Within r2SCAN+rVV10, Sc/Mo co-doped tetragonal Hf0.5Zr0.5O2 (P42/nmc) with 12.5% Sc and 6.25% Mo on the cation sites (stress-free, one quasi-random Hf13Zr13Sc4Mo2O64 cell) (remark: this method missed its lab check) is found to have an energy relative to the polar orthorhombic Pca2_1 phase of 12.6 meV per formula unit.
La/W co-doped tetragonal Hf0.5Zr0.5O2 (P42/nmc) with 6.25% La and 3.12% W on the cation sites (stress-free, one quasi-random Zr15Hf14La2WO64 cell) was studied in HSE06 on r2SCAN+rVV10 geometries (remark: the same calculation in r2SCAN+rVV10 missed its lab check), where its energy relative to the polar orthorhombic Pca2_1 phase equals 16.3 meV per formula unit.
Within HSE06 on r2SCAN+rVV10 geometries, antipolar orthorhombic (Pbca) Hf0.5Zr0.5O2 doped with 6.25 cat.% Na, charge-compensated by oxygen vacancies on 4.69% of the O sites (stress-free, one quasi-random Hf15Zr15Na2O61 cell) (remark: not checked against measurements) is found to have an energy relative to the polar orthorhombic Pca2_1 phase of -20.6 meV per formula unit.
Within DFT (PBEsol), Mg/Ta co-doped tetragonal HfO2 (P42/nmc) with 3.12% Mg and 6.25% Ta on the cation sites (stress-free, one quasi-random Hf29Ta2MgO64 cell) (remark: the same calculation in r2SCAN+rVV10 missed its lab check) is found to have an energy relative to the polar orthorhombic Pca2_1 phase of 65.5 meV per formula unit.